Calculated properties

According to PBEsol, Nb2GaC MAX phase (P63/mmc) (-1% uniaxial strain along [0001]) has a DOS near EF (about ±0.2 eV) of 0.428 states/eV per atom, an E_strain of 0.887 meV/atom and a σ_uniaxial (tensile > 0) of -2.086 GPa.
At the BEEF-vdW level, MoRh6Ga (P4/mmm) (uniaxial strain ∥ [100]: +2.4%, transverse dimensions constant) shows a DOS near EF (about ±0.2 eV) of 0.700 states/eV per atom.
At the r²SCAN level, Lu3NiAl3Ge2 (P-62m) shows a DOS near EF (about ±0.2 eV) of 0.415 states/eV per atom.
According to HISS+SOC, fluorite-type PtSn2 (Fm-3m) (-1.5% biaxial strain in the (111) plane) has a DOS near EF (about ±0.2 eV) of 0.268 states/eV per atom, an average Fermi velocity of 9.242 10⁵ m/s, an E_strain of 5.421 meV/atom and a mean in-plane stress σ∥ (positive = tensile) of -2.453 GPa.
According to LAK, CrRu5 (P-62m) has a DOS near EF (about ±0.2 eV) of 0.818 states/eV per atom.
According to PBEsol, RaN2 (C2/c) (+1.5% biaxial strain parallel to (010), zero out-of-plane strain) has a DOS near EF (about ±0.2 eV) of 0.577 states/eV per atom, an E_strain of 2.810 meV/atom and a mean in-plane stress σ∥ (positive = tensile) of 1.694 GPa.
At the HSE06 level, ScAuSn (P-62m) shows a DOS near EF (about ±0.2 eV) of 0.304 states/eV per atom.
According to r²SCAN, Ni3Pt (P63/mmc) has a DOS near EF (about ±0.2 eV) of 1.015 states/eV per atom, a DOS spin polarization near EF of -71.96 %, a highest spin magnetic moment among all atomic sites of 0.874 μB and an orbital part of the moment on the most strongly magnetic element of 0.031 μB.
According to AM05, CuZrP2 (P4/nmm) has a DOS near EF (about ±0.2 eV) of 0.328 states/eV per atom.
According to r²SCAN, Mo3NP (Cmcm) has a DOS near EF (about ±0.2 eV) of 0.742 states/eV per atom.
At the HSE12s level, Mg6Ni2Ag (P-3m1) shows a DOS near EF (about ±0.2 eV) of 0.355 states/eV per atom.
According to HSE06, Hf2Ni3CuAl2 (P3m1) (at 3 GPa) has a DOS near EF (about ±0.2 eV) of 0.239 states/eV per atom.
According to OFR2, Sc5Zn4Al (P4/mmm) has a DOS near EF (about ±0.2 eV) of 0.747 states/eV per atom.
At the rMS-RPBEl level, ScRuIn5 (P4/mmm) shows a DOS near EF (about ±0.2 eV) of 0.427 states/eV per atom.
At the LDA (VWN) level, Ni3In2Bi (P6/mmm) (+2.25% biaxial strain parallel to (0001)) shows a DOS near EF (about ±0.2 eV) of 0.754 states/eV per atom.
According to PBEsol, Ti4Mn3Fe (P4/mmm) (+2% biaxial strain parallel to (100)) has a DOS near EF (about ±0.2 eV) of 0.951 states/eV per atom, an E_strain of 11.44 meV/atom and a mean in-plane stress σ∥ (positive = tensile) of 7.422 GPa.